{"compound": "Ta₆CrRu(100) surface", "space_group": "I4/mmm", "system": "8.9 Å film", "method": "r2SCAN+rVV10", "electron work function [eV]": 4.76}
{"compound": "Pd8SnAs2", "space_group": "P-1", "system": "(100) surface, 8.9 Å film", "method": "DFT (r2SCAN)", "electron work function [eV]": 4.80}
{"compound": "SrMgPdAg(112̄0) surface", "space_group": "R3m", "system": "9.2 Å film", "method": "hybrid DFT (HSE06)", "electron work function [eV]": 3.36}
{"compound": "RuPdP", "space_group": "F-43m", "system": "(110) surface, 5.9 Å film", "method": "SCAN+rVV10", "electron work function [eV]": 5.00}
{"compound": "NbVMo₂(110) surface", "space_group": "Fm3̄m", "system": "6.6 Å film", "method": "DFT (PBEsol)", "electron work function [eV]": 4.72}
{"compound": "Sc₂Hf₂N₃(001) surface", "space_group": "C2/m", "system": "10.8 Å film", "method": "DFT (r2SCAN)", "electron work function [eV]": 3.04}
{"compound": "Ca₂Mg₃Y(110) surface", "space_group": "P4/mmm", "system": "5.4 Å film", "method": "HISS", "electron work function [eV]": 3.23}
{"compound": "Mg₂Sn₅(100) surface", "space_group": "P4/mbm", "system": "10.4 Å film", "method": "DFT (r2SCAN)", "electron work function [eV]": 4.02}
{"compound": "MoGeSi(110) surface", "space_group": "P4/mmm", "system": "6.9 Å film", "method": "hybrid DFT (HSE06)", "electron work function [eV]": 4.24}
{"compound": "Nb₃Ru", "system": "(010) slab, about 9 Å thick ({110} on the underlying cubic axes), with Ta for the outermost Nb", "method": "SG4", "electron work function [eV]": 4.56}
{"compound": "TaNb₁₀(100) surface", "space_group": "C2/m", "system": "16.2 Å film", "method": "DFT (r2SCAN)", "electron work function [eV]": 3.95}
{"compound": "ThIrBi", "system": "(110) slab, about 7 Å thick, with La for the outermost Th", "method": "mBEEF", "electron work function [eV]": 3.45}